Calculated properties

CaSc₄Al₅ (P4/mmm, No. 123) by DFT-r2SCAN -> ε_1 at 633 nm -1.6, imaginary dielectric function ε_2(633 nm) 26
Ti4GaSn (C2/m) by DFT-r2SCAN -> ε_1 at 633 nm 5.7, imaginary dielectric function ε_2(633 nm) 23
TiW (Fd-3m) by DFT-r2SCAN -> ε_1 at 633 nm -0.02, imaginary dielectric function ε_2(633 nm) 19
La₃Au₄Zn₂ (C2/m, No. 12) by DFT-r2SCAN -> ε_1 at 633 nm -12, imaginary dielectric function ε_2(633 nm) 10
EuMo2Ge2N (P4/mmm) by DFT-r2SCAN -> ε_1 at 633 nm 8.3, imaginary dielectric function ε_2(633 nm) 22
Sr2AgAu4Si3 (P-4m2) by DFT-r2SCAN -> ε_1 at 633 nm -3.6, imaginary dielectric function ε_2(633 nm) 17
Ba₂Mg₃AlSn₄ (P4̄m2, No. 115) by DFT-r2SCAN -> ε_1 at 633 nm 9.7, imaginary dielectric function ε_2(633 nm) 18
LaNiAl₂ (Cmcm, No. 63) by DFT-r2SCAN -> ε_1 at 633 nm -2.6, imaginary dielectric function ε_2(633 nm) 20